DFT results

[PET-OMat-S (machine-learned potential)] Sr2MgZn (P4/mmm), +3.38% shear strain between [100] and [001] (remark: without LO-TO splitting): highest Γ-point phonon frequency = 164 cm-1
[DFT (r2SCAN)] Ca2Zn3S5 (R3m): m_e* = 0.25 m_0